Calculated properties

bare TiN(100) surface, surface Ti atom (bonded to 5 N, and to Cl of the adsorbate; 0.1 Å below the adsorbate-free surface's top heavy atom; one of 3 alike) beside reacted SiCl4 (split into Cl3Si (on Ti) and Cl (on Ti)), coverage 0.86 per nm² by r2SCAN ΔSCF on r2SCAN+rVV10 geometries (remark: its lab check passed, but had no case like this; other products may be lower) → Ti 2p3/2 binding energy shift relative to the substrate peak 0.24 eV, initial-state contribution to the Ti 2p3/2 core-level shift relative to the substrate peak 0.35 eV, final-state contribution to the Ti 2p3/2 core-level shift relative to the substrate peak -0.11 eV
clean C54-TiSi2(001), surface Ti atom (bonded to 8 Si, and to O of the adsorbate; level with the adsorbate-free surface's top heavy atom) beside intact adsorbed H2O, coverage 0.64 per nm² by RPBE ΔSCF on r2SCAN+rVV10 geometries (remark: its lab check passed, but had no case like this; the thin slab distorts; the surface is metastable, as it has a lower form) → Ti 2p3/2 binding energy shift relative to the substrate peak 0.60 eV
hydroxylated (001) face of anatase-phase TiO2 bearing 4.7 terminal OH groups per square nanometer, Ti atom (in C6H18N3Ti; bonded to 3 N, and to O of the surface) of the adsorbed product of the step O-H* + Ti(NMe2)4 → O-Ti(NMe2)3* + HNMe2, coverage 0.78 per nm² by HSE06 ΔSCF on r2SCAN+rVV10 geometries (remark: not checked against measurements; the real surface's full reconstruction is left out; the product may have lower forms; less sure for a transition metal in a compound) → core-level Ti 2p3/2 binding-energy shift (relative to Ti bonded to 4 N in gaseous Ti(NMe2)4) 0.42 eV